{"formula": "gaseous BF3", "case": "name: boron trifluoride", "xc": "r2SCAN-D4//ωB97X-D3(BJ)", "remark": "this method's mean absolute error is over its lab check's limit", "ionisation energy (vertical) [eV]": 14.77}
{"formula": "gaseous SnMe2F2", "case": "name: difluorodimethyltin", "xc": "ωB97M-V//ωB97X-D3(BJ)", "remark": "not checked against measurements", "ionisation energy (vertical) [eV]": 10.98, "adiabatic ionisation energy [eV]": 10.15, "adiabatic electron affinity Eea [eV]": 0.59, "vertical photodetachment energy of the anion [eV]": 2.47}
{"formula": "gaseous SnH3(NiPr2)", "case": "name: (diisopropylamido)trihydridotin", "xc": "PBE0-D3(BJ)//ωB97X-D3(BJ)", "remark": "not checked against measurements", "ionisation energy (vertical) [eV]": 7.40, "adiabatic ionisation energy [eV]": 6.96}
{"formula": "gaseous Ag(CNMe)", "case": "name: (methyl isocyanide)silver", "xc": "ωB97M-V//ωB97X-D3(BJ)", "remark": "not checked against measurements", "ionisation energy (vertical) [eV]": 5.47, "adiabatic ionisation energy [eV]": 5.24, "vertical EA [eV]": 0.06, "adiabatic electron affinity for forming the anion as weakly bound fragments [eV]": 1.29, "anion VDE (anion is a weakly bound complex of fragments) [eV]": 1.52}